Simulation summary

We ran PBE0-D3(BJ)/SMD//B3LYP-D4 on the aqueous cleavage of the Si-C bond of SiF3-C≡CH (a cluster model of a low-k film, as made or after a plasma) by water (3 further explicit waters, in pure water, associative path) (remark: this method missed its lab check; in ωB97M-V/SMD it lies below a neighboring minimum, so is no barrier from that side) and found that its Gibbs energy ΔG of transition state 2 (transfer of hydrogen) relative to the infinitely separated reactants at 25 °C is 0.4 kJ/mol.

We ran ωB97M-V/C-PCM//B3LYP-D4 on the aqueous cleavage of the Si-Ge bond of SiH2(GeH3)-GeH3 (a cluster model of SiGe) by OH⁻ (4 further explicit waters, etchant at 1 mol/L, associative path) (remark: this method missed its lab check; no saddle was found, so a constrained structure stands in for it) and found that its relative free energy of TS2 at 25 °C (Si-Ge cleavage, separated reactants taken as zero) is 34.9 kJ/mol.

When aqueous Si–O bond cleavage by H2O, assisted by H₃PO₄, in the low-k organosilicate model cluster Si(CH₃)₃-OH (3 further explicit waters, etchant at 1 mol/L, associative path) is calculated with r2SCAN-D4/SMD//B3LYP-D4 (remark: this method missed its lab check; in ωB97M-V/SMD it lies below a neighboring minimum, so is no barrier from that side), the G(TS2) − G(separated reactants) for Si–O bond breaking with H transfer at 25 °C is 76.7 kJ/mol.

When Si-Br cleavage by HF(aq) in SiH₃-Br (3 further explicit waters, etchant at 1 mol/L, associative path) is calculated with LC-ωPBE-D3(BJ)/SMD//B3LYP-D4 (remark: this method missed its lab check; no saddle was found, so a constrained structure stands in for it), the relative free energy of TS2 at 25 °C (Si-Br cleavage, separated reactants taken as zero) is -0.6 kJ/mol.

We ran LC-ωPBE-D3(BJ)/SMD//B3LYP-D4 on the aqueous cleavage of the Sn-O bond of Sn(CH3)2(OH)-OSn(OH)2CH3 (a cluster model of a tin-oxo resist) by F⁻ (3 further explicit waters, etchant at 1 mol/L, a path on which the metal first binds the new group) (remark: this method missed its lab check; no saddle was found, so a constrained structure stands in for it; includes the metal's uptake of water; the metal may hold too few waters; forms with a further bridge, which can be much lower, were left out) and found that its relative free energy of TS2 at 25 °C (Sn-O cleavage, separated reactants taken as zero) is 26.5 kJ/mol.

We ran LC-ωPBE-D3(BJ)/SMD//B3LYP-D4 on aqueous silicon–silicon bond oxidation in the Si(OH)₃–Si(SiH₃)₃ cluster model of Si with peracetic acid as the oxidizer (3 further explicit waters, etchant at 1 mol/L, multistep oxidation) (remark: this method missed its lab check; in ωB97M-V/SMD it lies below a neighboring minimum, so is no barrier from that side) and found that its Gibbs energy ΔG of transition state 2 (transfer of hydrogen) relative to the infinitely separated reactants at 25 °C is 59.6 kJ/mol.

We ran ωB97M-V/SMD//B3LYP-D4 on the oxidation of the In–As bond in the InAs cluster model In(OH)₂(H₂O)-AsH₂ by H₂O₂ in aqueous solution (no further explicit waters, etchant at 1 mol/L, multistep oxidation) (remark: this method missed its lab check; in ωB97M-V/SMD it lies below a neighboring minimum, so is no barrier from that side; includes the metal's uptake of water; the metal may hold too few waters) and found that its Gibbs energy ΔG at 25 °C of transition state 2 (2 hydrogen transfers) referenced to infinitely separated reactants is -228.5 kJ/mol.

When aqueous Si-O scission with HF₂⁻ as the etching species (Si(OSiH₃)(OH)₂-OSiH₃ cluster for SiO₂) (6 further explicit waters, etchant at 1 mol/L, associative path) is calculated with ωB97M-V/SMD//B3LYP-D4 (remark: this method missed its lab check; in ωB97M-V/SMD it lies below a neighboring minimum, so is no barrier from that side), the Gibbs energy ΔG of transition state 2 (transfer of hydrogen) relative to the infinitely separated reactants at 25 °C is 36.6 kJ/mol.